PET-OMat-S (machine-learned potential) gives Y4Rh3Pd (P4/mmm) a bulk modulus K of 100 GPa.
PBEsol predicts that In3ZnBa (I-4m2, no. 119) has a bulk modulus K of 44 GPa.
PBEsol gives hexagonal close-packed Mg a bulk modulus K of 38 GPa. When it is measured, the bulk modulus is 36.9 GPa (extrapolated to 0 K).
PET-OMat-S (machine-learned potential) gives Hf2ZrTa3Fe6 (Cmmm) a bulk modulus K of 174 GPa.
PET-OMat-S (machine-learned potential) gives KGeSb (R3m) a bulk modulus K of 24 GPa.
PBEsol predicts that Hf4Ge4SeS3 (I4mm, no. 107) has a bulk modulus K of 133 GPa.
PBEsol gives Sr4As (Pm-3m, no. 221) a bulk modulus K of 22 GPa.
PBEsol predicts that ZnTeO4 (P2/c) has a bulk modulus K of 139 GPa.
vdW-DF3-opt2 predicts that RuCa4 (Pm-3m, no. 221) has a bulk modulus K of 28 GPa.
PBEsol predicts that Pt3Cu2La (Cmmm, no. 65) has a bulk modulus K of 166 GPa.
PBEsol gives ordered TiIn0.5Al0.5 (I-4m2, no. 119) a bulk modulus K of 112 GPa.
PBEsol predicts that Cu3Ti5 (P4/mmm, no. 123) has a bulk modulus K of 137 GPa.
PBEsol gives Ga6Co3Ru2Fe (C2/m, no. 12) a bulk modulus K of 210 GPa.
SevenNet-0+D3(BJ) (machine-learned potential) predicts that SrO3 (Aea2, no. 41) has a bulk modulus K of 62 GPa.
PBEsol gives Rh2Mn2Ca2AsP3 (C2, no. 5) (remark: doubtful: it relaxed to a cell whose proportions differ from the given one's by over 8%) a bulk modulus K of 110 GPa.
HSE06+D3(BJ) gives TiPtSe3Te (P3m1) a bulk modulus K of 55 GPa.
SevenNet-0 (machine-learned potential) predicts that NiY2P (Amm2, no. 38) has a bulk modulus K of 82 GPa.
PET-OMat-S (machine-learned potential) gives SnAgRbCl6 (P312, no. 149) a bulk modulus K of 12 GPa.
PBEsol gives BiBaAsO6 (P312, no. 149) a bulk modulus K of 91 GPa.
PBEsol predicts that PtBa2O4 (Pbam, no. 55) has a bulk modulus K of 95 GPa.
PBEsol gives ZrHfGe2Sb2 (Imma, no. 74) a bulk modulus K of 110 GPa.
HSE06 gives ScIrCu (Cmcm) a bulk modulus K of 151 GPa.
rVV10 gives WHf3Se5Te3 (P3m1, no. 156) a bulk modulus K of 35 GPa.
SevenNet-l3i5 (machine-learned potential) gives Cu2PS4 (I-42m, no. 121) a bulk modulus K of 41 GPa.
SevenNet-0 (machine-learned potential) gives InRuSr2O6 (Fm-3m, no. 225) (remark: not the ground state) a bulk modulus K of 152 GPa.
rVV10 gives TiMoTe4 (P-6m2) a bulk modulus K of 37 GPa.
HSE06 gives RhSi2 (Fm-3m, no. 225) a bulk modulus K of 177 GPa.
HISS predicts that GaIrGe (F-43m, no. 216) has a bulk modulus K of 163 GPa.
PET-OMAD-S (machine-learned potential) predicts that ZnLi2GeS2Se2 (C2, no. 5) has a bulk modulus K of 43 GPa.
PET-OMAD-S (machine-learned potential) predicts that Ag2Zn4La (I4/mmm, no. 139) has a bulk modulus K of 83 GPa.
SevenNet-l3i5 (machine-learned potential) gives Y2ScInN4 (Cmmm) a bulk modulus K of 164 GPa.
PBEsol gives TaTi2WC4 (R3m, no. 160) a bulk modulus K of 313 GPa.